Crystal  Symmetry  Case  Functional  Remark  Calculated band gap [eV]
Ag2BaSiSe2Te2  Fmm2  -  HSE06  -  1.29
Ni2PdTa3  P4/mmm  -  HSE06  -  0.00
Ga4Ca5Ge  P4/mmm  -  HISS+SOC  -  0.00
La3Ag4SbO4S4  I4mm  -  r2SCAN  -  2.06
SnCoLa5  P4/mmm  -3.6% biaxial (001) strain at constant perpendicular cell length  HSE06  -  0.00
ordered Pt5Al0.5Ga0.5As  I4/mmm  in the Ni10AlGaAs2 lattice  optB86b-vdW  -  0.00
SnF3Br  Pmmn  -  r2SCAN+D3(BJ)  doubtful  2.62
Co10MoTa  R-3  -  r2SCAN-L  -  0.00